compound  symmetry  case  theory  result
Fe2GaP  P2_1, no. 4  +3% equibiaxial strain in (001)  PET-OMat-S (machine-learned potential)  energy relative to the unstrained cell 13.87 meV/atom; mean in-plane stress, positive in tension 5.888 GPa
mercury sulfide (HgS)  P6_3mc, no. 186  uniaxial strain ∥ [11-20]: +2%  Stillinger-Weber (force field)  energy relative to the unstrained cell 2.092 meV/atom; uniaxial stress, positive in tension 1.340 GPa
GeSb2SeTe3  R3m  -2.4% uniaxial strain along [0001]  PBEsol  energy relative to the unstrained cell 2.242 meV/atom; uniaxial stress, positive in tension -0.916 GPa
Ta5NbN6  Cm, no. 8  uniaxial strain ∥ [100]: +3%  PET-MAD-S 1.6 (machine-learned potential)  energy relative to the unstrained cell 12.14 meV/atom; uniaxial stress, positive in tension 11.31 GPa